Computed values

| formula | space group | theory | remark | computed electronic band gap [eV] |
|---|---|---|---|---|
| MoCoSi | P21/m | r2SCAN | - | 0.0 |
| Ca$_3$H$_5$Br | Cmcm | HSE06 | - | 3.1 |
| SrCuSbS$_3$ | Pbam | HSE06 | - | 2.0 |
| Mg$_2$CoCl$_6$ | P$\bar{3}$1m | HSE06 | - | 4.5 |
| KScSeS | R3m | HSE06 | - | 2.5 |
| Ba$_6$Nd$_2$Ti$_4$O$_{17}$ | P6$_3$/mmc | HSE06 | 4f levels left out | 4.4 |
| Cs$_2$K$_2$TiO$_4$ | I$\bar{4}$2m | HSE06 | - | 4.3 |
| barium tin ruthenium oxide (Ba₃SnRuO₇) | I4mm | r2SCAN | - | 0.0 |